Simulation summary

compound & symmetry & functional & result \\
\hline
Mn$_{2}$CoRh & Imm2 & r²SCAN & mean Bader charge (Mn) 0.55 e; mean Bader charge (Co) -0.17 e; mean Bader charge (Rh) -0.93 e \\
HfPd$_{7}$As$_{2}$ & I4/mmm & r²SCAN & mean Bader charge (Hf) 1.88 e; mean Bader charge (Pd) -0.29 e; mean Bader charge (As) 0.08 e \\